We ran r²SCAN+U on ordered Ba0.125Sr0.875CuF4 in I422 (remark: the magnetic order is undecided) and found that its total magnetic moment per atom is 0.00 μB per atom.

When Hg3Cd8MnTe12 in P1 is calculated with r²SCAN+rVV10, the total magnetic moment per atom is 0.00 μB per atom.

When Sr23CoNb4O32 in Cm is calculated with DFT (r2SCAN) (remark: the magnetic order is undecided), the total magnetic moment per atom is 0.00 μB per atom.

We ran r²SCAN+rVV10 on ZnBeSi2N4 in Pc and found that its total magnetic moment per atom is 0.00 μB per atom.

We ran r²SCAN+rVV10 on K2Pb2Te3 in I213 and found that its total magnetic moment per atom is 0.00 μB per atom.

When orthorhombic GdBCO is calculated with r²SCAN+U, the total magnetic moment per atom is 0.00 μB per atom.

We ran hybrid DFT (HSE06) on Ag2ZnGeTe2S2 in C2 and found that its total magnetic moment per atom is 0.00 μB per atom.

We ran DFT (r2SCAN) on LaB2O4Cl in P-1 and found that its total magnetic moment per atom is 0.00 μB per atom.

We ran r²SCANh on ZnIn7Ga24N32 in P-43m and found that its total magnetic moment per atom is 0.00 μB per atom.

When neodymium chromate(V) in I41/amd is calculated with DFT (r2SCAN) (remark: 4f moments left out; the magnetic order is undecided), the total magnetic moment per atom is 0.17 μB per atom.

We ran r²SCAN+rVV10 on chalcopyrite CdSnP2 in I-42d and found that its total magnetic moment per atom is 0.00 μB per atom.

We ran DFT (r2SCAN) on Lu2Ag2Sn in P4/mbm and found that its total magnetic moment per atom is 0.00 μB per atom.